First-principles data

[HSEsol] Mg3ZnCd (Imm2), at 2 GPa: electronic density of states near the Fermi level (within about 0.2 eV) = 0.250 states/eV per atom
[optB86b-vdW] MoSn2SiO6 (R3): electronic density of states near the Fermi level (within about 0.2 eV) = 0.453 states/eV per atom, DOS spin polarization near EF = 100 %, highest spin magnetic moment among all atomic sites = 1.590 μB
[DFT-LDA] AlWO4 (Cmmm), ε_biax = +2% in the (001) plane, all other strains zero: electronic density of states near the Fermi level (within about 0.2 eV) = 0.236 states/eV per atom, elastic strain energy = 14.40 meV atom⁻¹, mean in-plane stress σ∥ (positive = tensile) = 11.79 GPa
[HISS] Ta2Hf2CN3 (P3m1), lattice parameters set to Hf2Zr2CN3 values: electronic density of states near the Fermi level (within about 0.2 eV) = 0.297 states/eV per atom
[TM] Cu4PtSr (P-6m2): electronic density of states near the Fermi level (within about 0.2 eV) = 0.281 states/eV per atom
[r2SCAN+SOC] In3Ni2 (P-3m1): electronic density of states near the Fermi level (within about 0.2 eV) = 0.333 states/eV per atom
[OFR2] Ga3AlP2Bi2 (P3m1): electronic density of states near the Fermi level (within about 0.2 eV) = 0.102 states/eV per atom
[mBEEF] NiB (P63/mmc): electronic density of states near the Fermi level (within about 0.2 eV) = 0.445 states/eV per atom, Fermi velocity averaged over the Fermi surface = 4.534 10⁵ m/s